r²SCAN predicts that Mn2K4Cs2O7 [Pc, No. 7] has a largest spin moment on one atom of 2.610 μB.
r²SCAN predicts that fluorite-type PtGa2 [Fm-3m] (+0.8% biaxial strain in the (001) plane) has a density of states within about 0.2 eV of the Fermi level of 0.358 states/eV per atom, a mean Fermi velocity of 11.23 10⁵ m/s, an energy relative to the unstrained cell of 0.596 meV/atom and a mean in-plane stress, positive in tension of 0.670 GPa.
PBE gives ScGaAl2N4 [P-42m] (+1.5% shear strain between [001] and [100]) a computed smallest direct gap of 3.396 eV.
r2SCAN+D3(BJ) gives niobium oxide trichloride [P4_2/mnm, No. 136] (biaxially strained by -1.2% in the (001) plane) a computed smallest direct gap of 2.847 eV.
revTPSS gives mercurous tellurite [Pma2, No. 28] a hole mass (harmonic mean over directions) of 0.758 m_e.
SevenNet-l3i5+D3(BJ) (machine-learned potential) predicts that BaGaBO3Cl2 [P63/m] has an elastic constant C44 of 7.65 GPa, a Poisson's ratio (Hill average) of 0.308, a longitudinal speed of sound in a polycrystal of 4.053 km/s, a transverse speed of sound in a polycrystal of 2.135 km/s and an elastic Debye temperature of 277.7 K.
r²SCAN predicts that MoWVSi6 [Fmm2, No. 42] (+2.25% [100]/[010] shear strain) has a density of states within about 0.2 eV of the Fermi level of 0.318 states/eV per atom.
PBE predicts that Ni3AuAl [P213] has a lattice constant a of 6.409 Å.
LDA predicts that Hf2Ti3CN4 [C2/m] has a density of states within about 0.2 eV of the Fermi level of 0.357 states/eV per atom.
PBEsol predicts that Ga5InN6 [P2/m] has a density of 7.601 g/cm³, a mean distance to the nearest neighbour of 2.109 Å, a lattice constant a of 5.279 Å, a lattice constant b of 3.039 Å, a lattice constant c of 7.456 Å and a β of the conventional cell of 90.02 °.
optB88-vdW gives a free-standing 2D crystal of aluminium monosulfide an electron affinity of 4.0 eV.
LDA gives CoIn2TiN4 [P-6m2] a density of states within about 0.2 eV of the Fermi level of 0.302 states/eV per atom, a spin polarisation near the Fermi level of -59.19 % and a largest spin moment on one atom of 1.865 μB.